Formula, Case, Functional, Remark, "Core-level Mo 3d5/2 binding energy (from the Fermi level, calibrated to one measured line) [eV]", Core-level Mo 3d5/2 binding-energy shift (relative to the substrate's own line) [eV]
bare Mo(110), "surface Mo atom (bonded to 10 Mo, and to F of the adsorbate; level with the adsorbate-free surface's top heavy atom; one of 3 alike) beside adsorbed atomic F, coverage 0.89 per nm²", RPBE ΔSCF on r²SCAN+rVV10 geometries, "its lab check passed, but had no case like this", 227.80, -0.10